Calculated properties

tetragonal CaNiBi2 (P4/nmm, No. 129) by r2SCAN+rVV10 -> CIELAB lightness L* 79, CIELAB red-green coordinate a* 6, CIELAB yellow-blue coordinate b* 8, chroma C* 10